When MgHfSiO5 in Cc (on the lattice of MgTiSiO5) is calculated with DFT (r2SCAN), the nearest-neighbor distance averaged over all atoms is 1.733 Å and the mean distance d$_{avg}$ of the 6 nearest atoms from the Hf site is 2.042 Å.
We ran DFT-PBEsol on CaN$_{2}$Ti in P4/nmm (remark: doubtful: two programs disagree under PBEsol) and found that its ε(0) is 36.9.
When InPd$_{2}$W in P4/mmm is calculated with DFT (LDA), the atomic volume is 15.5 Å³/atom.
When NaCN in Pnma is calculated with HISS, the theoretical E$_{g}$ is 8.36 eV.
When orthorhombic copper germanide ((010) biaxial strain, ε = +2%) is calculated with DFT (r2SCAN), the maximum first-shell bond length around germanium is 2.687 Å and the out-of-plane strain ε$_{⊥}$ for the (010) orientation is -2.191 %.
We ran DFT (r2SCAN) on Li2AuIn in F-43m and found that its mean density of states in a window of roughly ±0.2 eV centred on E$_{F}$ is 0.293 states/eV per atom, its ⟨v$_{F}$⟩ is 11.06 10⁵ m/s, its Drude ħω_p (rms average over x, y and z) is 7.569 eV and its direction-averaged ρλ is 9.856 10⁻¹⁶ Ω m².
We ran evGW0@r²SCAN on Br$_{4}$I$_{2}$IrLiRb$_{2}$ in C2/m and found that its theoretical E$_{g}$ is 3.82 eV.
When AgNiY$_{2}$ in Amm2 (under +2.25% shear between [001] and [100]) is calculated with DFT-PBEsol, the mean density of states in a window of roughly ±0.2 eV centred on E$_{F}$ is 0.669 states/eV per atom, the ⟨v$_{F}$⟩ is 3.901 10⁵ m/s, the strain energy per atom is 0.940 meV atom⁻¹ and the stress in shear is 0.617 GPa.